Calculated properties

Task: estimate the PBEsol result for the (11-20) V3PO7 surface [R3m] (4.0 Å thick film).
Answer: maximum site-projected spin moment 1.776 μ_B

Q: What does HISS give for the (100) cuprous oxide surface [P43212] (3.7 Å thick film) (remark: doubtful: a label or description may not fit the structure that was computed)?
A: The ionization potential is 6.50 eV.
Experiment gives Cu2O (Pn-3m) an ionisation energy of 5.15 eV (photoemission threshold).

Task: estimate the PBEsol result for Zn_Al (site 2 of 4) in kyanite (Al2SiO5) (1 out of 8).
Answer: substitutional energy 6.20 eV

Q: What does r2SCAN+rVV10 give for ZrScAl6 [Fm-3m] (remark: doubtful: it includes the strain energy of another functional's geometry)?
A: The E_f is -0.51 eV per atom.

Q: What does vdW-DF-C09 give for In6AlSb7 [I-4m2]?
A: The computed HOMO-LUMO gap is 0.000 eV.

Task: estimate the HISS result for the (10-10) Pd7Cu4Ga surface [P-3m1] (3.7 Å thick film).
Answer: computed energy gap 0.00 eV

Task: estimate the r2SCAN+SOC result for the (10-10) Mo2PtC surface [P-3m1] (10.0 Å thick film).
Answer: electron work function 4.16 eV

Q: What does PBEsol give for HgZnS2 [Pna21]?
A: The bulk modulus B is 69 GPa.

Task: estimate the MACE-MPA-0+D3(BJ) (machine-learned potential) result for LaYbH2O4 [Pm].
Answer: E_f -2.47 eV per atom

Task: estimate the PBEsol result for Sn substituting for Al (next to 4 N) in Al5N4As [Cm] (1 in 15).
Answer: average DOS within approximately ±0.4 eV of the Fermi level 0.123 states/eV per atom

Task: estimate the r²SCAN result for Co3AgPd2Sb6 [R-3].
Answer: average DOS within approximately ±0.4 eV of the Fermi level 0.593 states/eV per atom and energy of mixing ΔE_mix (reference states: CoPdSb2 and CoAgSb2, both in space group P-3m1) 9.088 meV atom⁻¹

Task: estimate the PBEsol result for TiCoAgAl [P4mm].
Answer: E_f -0.31 eV per atom

Q: What does DD-RSH-CAM give for magnesium orthogermanate [I41/amd]?
A: The computed widest DOS gap near the Fermi level E_F is 7.143 eV and the computed HOMO-LUMO gap is 7.143 eV.
Experimentally, Mg2GeO4 (spinel, Fd-3m) has an optical gap of 5.1 eV (film, spectroscopic ellipsometry).

Task: estimate the PBEsol result for the (010) Rb2PdO2 surface [Cmc21] (22.3 Å thick film).
Answer: ionization potential 1.84 eV

Task: estimate the PBEsol result for the (100) BaMgBiF surface [P4/nmm] (11.6 Å thick film).
Answer: electron affinity χ 2.64 eV

Task: estimate the HSE12 result for neutral V_Sn (site 1 of 2) in Pb3Sn2HgTe6 [Pm] (24-atom supercell).
Answer: average DOS within approximately ±0.4 eV of the Fermi level 0.281 states/eV per atom

Q: What does SOGGA give for the (100) CaRhAsF surface [P4/nmm] (10.0 Å thick film)?
A: The average DOS within approximately ±0.2 eV of the Fermi level is 0.232 states/eV per atom.

Task: estimate the HISS result for VMo2 [P21/m].
Answer: computed energy gap 0.00 eV

Task: estimate the PBEsol result for Fe_Ge in Cr3Ge [Pm-3n] (1 out of 8).
Answer: average DOS within approximately ±0.4 eV of the Fermi level 0.808 states/eV per atom, spin polarisation of the electronic states near the Fermi level -3.14 %, total spin magnetic moment of the cell 2.087 μ_B and maximum site-projected spin moment 1.490 μ_B

Q: What does HSE06 give for Y_La in La3Pd2CuAl3 [P31m] (1 out of 9) (remark: doubtful: it includes the strain energy of another functional's geometry)?
A: The substitutional energy is -0.16 eV.

Q: What does HSE06 give for the (110) barium hexafluorosilicate surface [Fm-3m] (12.1 Å thick film)?
A: The electron affinity χ is 2.05 eV.

Task: estimate the HSE06 result for the (010) surface of NaHClBr [Cm] (6.6 Å film).
Answer: computed energy gap 5.41 eV

Task: estimate the SCAN+rVV10 result for Sn2Ge3SeTe4 [R3m].
Answer: computed lowest direct band-gap energy E_dir 0.581 eV

Task: estimate the r2SCAN+rVV10 result for Sr4Zn3SF13 [P-62m] (middle one of the dopant pairs).
Answer: total spin magnetic moment of the cell 2 μ_B and maximum site-projected spin moment 0.587 μ_B

Q: What does WC give for SrCaNi4Sn2 [P-6m2] (remark: doubtful: it includes the strain energy of another functional's geometry)?
A: The E_f is -0.36 eV per atom.

Q: What does PBEsol give for Co_Zn in Mn6ZnGeN2 [P4/mmm] (1 out of 4)?
A: The average DOS within approximately ±0.4 eV of the Fermi level is 0.878 states/eV per atom, the spin polarisation of the electronic states near the Fermi level is -14.79 %, the total spin magnetic moment of the cell is 29.64 μ_B and the maximum site-projected spin moment is 2.118 μ_B.

Task: estimate the r²SCAN result for CsInBr3 [I4/mmm].
Answer: computed widest DOS gap near the Fermi level E_F 0.978 eV and computed HOMO-LUMO gap 0.978 eV

Q: What does PBEsol give for Y3Pd2Al7 [R-3m]?
A: The average DOS within approximately ±0.4 eV of the Fermi level is 0.499 states/eV per atom.

Task: estimate the r²SCAN result for Pd2Al [Pnma].
Answer: average DOS within approximately ±0.4 eV of the Fermi level 0.342 states/eV per atom

Task: estimate the r2SCAN+rVV10 result for a neutral Pb vacancy in PbCd2STe2 [P3m1] (24-atom cell) (remark: doubtful: it relaxed to a cell whose proportions differ from the given one's by over 8%).
Answer: computed widest DOS gap near the Fermi level E_F 0.912 eV and computed HOMO-LUMO gap 0.000 eV

Task: estimate the PBEsol result for the (110) Fe3Co2Pd surface [P4/mmm] (7.7 Å thick film).
Answer: net magnetization 2.02 μB/atom

Task: estimate the PBEsol result for TiV5CrMo [Immm].
Answer: mean atomic volume 13.3 Å^3/atom